Calculated properties

Q: What does r²SCAN+rVV10 give for Y incorporated on the Zn sublattice in zinc telluride [F-43m]?
A: The distance from the Y atom to its nearest neighbour, Zn (charge -1) is 2.80 Å and the displacement of the Y atom from the lattice site (charge -1) is 0.33 Å.